First-principles data

Task: estimate the HISS result for N_O with added H near the a-Al2O3/a-InGa3Zn2O8 interface (0.2 Å into the amorphous InGa3Zn2O8 from interface 1) (remark: one site in one model; the passivant doesn't stay bonded at the defect; its depth differs with its charge; not checked against measurements).
Answer: binding energy (positive if bound) relative to a free H atom (charge +1 before and after) 3.50 eV

Q: What does HISS give for P_Si + H near the SiO2/Si(001) interface (model 3) (7.7 Å into the Si from interface 1) (remark: one site in one model; the passivant doesn't stay bonded at the defect; its depth differs with its charge; not checked against measurements)?
A: The binding energy (positive if bound) relative to a free H atom (Fermi level at the VBM of Si) is 1.21 eV.

Q: What does HISS give for an O vacancy with added H near the interface of SiO2 on the polar faces of 4H-SiC (model 3) (0.8 Å into the amorphous SiO2 from interface 1, the Si face, (0001), of 4H-SiC against SiO2) (remark: one site in one model; the carrier is trapped on other atoms nearby; its depth differs with its charge; not checked against measurements)?
A: The binding energy (positive if bound) relative to a free H atom (charge -1 before and after) is 2.03 eV.